DFT results

We ran HSE on KLiSiN2 (No. 66) and found that its formation energy from the elements is -0.83 eV atom⁻¹.
When SrHgO2 (No. 194) is calculated with r²SCAN, the formation energy from the elements is -1.85 eV atom⁻¹.
When Fe2Be (I4/mcm) is calculated with GGA-PBE, the formation energy from the elements is -0.11 eV atom⁻¹.
We ran r²SCAN+rVV10 on MgBeC (No. 129) and found that its mean atomic volume is 9.8 A^3/atom.